First-principles data

We ran rev-vdW-DF2 on the ALD surface step H2O* + F* → HF* + OH* on Mo(321) with 10.8 nm⁻² of preadsorbed F (slab cell with a surface area of 1.11 nm²) and found that its oxygen-hydrogen distance in the activated complex (bond being broken) is 1.14 Å, its H–F distance in the transition state, forming bond is 1.25 Å, its ν_imag of the transition state (magnitude, slab frozen) is 255 cm-1, its net Bader charge on the adsorbate in the activated complex is -0.63 e and its zero-point vibrational energy correction to the forward reaction barrier is -0.06 eV.
When the reaction OH* → H* + O* on Si-terminated IrSi(011) (axes b < a < c) precovered with 15.3 Si per nm² (slab cell with a surface area of 1.57 nm²) is calculated with rev-vdW-DF2 (remark: the barrier may be too high, as the path starts above the reactants' lowest state; the surface itself rearranges; the layer is metastable), the oxygen-hydrogen distance in the activated complex (bond being broken) is 1.27 Å, the ν_imag of the transition state (magnitude, slab frozen) is 1108 cm-1, the net Bader charge on the adsorbate in the activated complex is -1.34 e and the zero-point vibrational energy correction to the forward reaction barrier is -0.16 eV.